Crystal	Symmetry	Method	Average interband contribution to Im(ε) in the 800–2500 nm range
SrAu2Bi2	I4/mmm	r²SCAN+rVV10	16
CaPt2Au3	P6/mmm	r2SCAN meta-GGA	31
orthorhombic CuPd5Pt6	Immm, orthorhombic	r2SCAN meta-GGA	63
tetragonal HfPSe	P4/nmm, tetragonal	r²SCAN+rVV10	8.6
monoclinic Al3Dy2Si2	C2/m, monoclinic	r2SCAN meta-GGA	31
monoclinic Ce2MoN6W	P2_1/c, monoclinic	r2SCAN meta-GGA	20
tetragonal Mg2Pd9Ta	P4/mmm, tetragonal	r2SCAN meta-GGA	27
orthorhombic Al6W	Cmcm, orthorhombic	r2SCAN meta-GGA	26
orthorhombic NbRh5Sc2	Pbam, orthorhombic	r2SCAN meta-GGA	49
rhombohedral Ru4ThY3	R-3m, rhombohedral	r2SCAN meta-GGA	46
orthorhombic AgAu3Zn2	Cmmm, orthorhombic	r2SCAN meta-GGA	36
La4Pt3Ag	Pmm2	r2SCAN meta-GGA	21
tetragonal AgAu4Ge3Sr2	P-4m2, tetragonal	r2SCAN meta-GGA	26
Pd8Sn2B	Immm	r2SCAN meta-GGA	35
orthorhombic Ag4Au8In	Pmm2, orthorhombic	r2SCAN meta-GGA	39
monoclinic Au3Ga2Pd	C2/m, monoclinic	r2SCAN meta-GGA	51
tetragonal Zr2C (dizirconium carbide)	P4_2/mnm, tetragonal	r2SCAN meta-GGA	20
tetragonal In3Pd12Sc	P4/mmm, tetragonal	r2SCAN meta-GGA	35
tetragonal GeNPdSr	P4/nmm, tetragonal	r2SCAN meta-GGA	7.6
monoclinic OP2Ti6	C2/m, monoclinic	r2SCAN meta-GGA	38
Ca2RhAg	Fm-3m	r2SCAN meta-GGA	53
La2Ir3PtSb4	P-4m2	r2SCAN meta-GGA	26
Mn2Pt8P	P4/mmm	r2SCAN meta-GGA	40
tetragonal B2Ru5Ta3	P4/mbm, tetragonal	r2SCAN meta-GGA	11